Calculated properties

| crystal | space group | functional | result |
|---|---|---|---|
| MgNa2S4Th | P2/m, #10 | r²SCAN | average Bader volume of Na 9.4 Å^3; average Bader volume of Mg 6.2 Å^3; average Bader volume of Th 20.3 Å^3; average Bader volume of S 33.8 Å^3 |
| C20H20N4O18Tb2 | P-1, #2 | r2SCAN+rVV10 | average Bader volume of N 13.7 Å^3; average Bader volume of H 3.1 Å^3; average Bader volume of Tb 13.3 Å^3; average Bader volume of C 7.7 Å^3; average Bader volume of O 16.0 Å^3 |
| P2ScY2 | P4/mbm, #127 | r²SCAN | average Bader volume of Y 16.0 Å^3; average Bader volume of Sc 18.4 Å^3; average Bader volume of P 27.8 Å^3 |
| Mo12PtSi3 | Pmmm, #47 | r²SCAN | average Bader volume of Mo 14.5 Å^3; average Bader volume of Pt 18.6 Å^3; average Bader volume of Si 14.7 Å^3 |
| Nb2CuIn | P4/mmm | r²SCAN | average Bader volume of Nb 16.7 Å^3; average Bader volume of Cu 15.6 Å^3; average Bader volume of In 19.4 Å^3 |
| Rh2PdSn | I4/mmm | r²SCAN | average Bader volume of Rh 15.9 Å^3; average Bader volume of Pd 15.2 Å^3; average Bader volume of Sn 14.8 Å^3 |
| HfV2 | P63/mmc, #194 | r²SCAN | average Bader volume of Hf 16.7 Å^3; average Bader volume of V 16.7 Å^3 |
| Au5Sr2Zn5 | Pmmm, #47 | r²SCAN | average Bader volume of Sr 18.8 Å^3; average Bader volume of Au 23.5 Å^3; average Bader volume of Zn 16.3 Å^3 |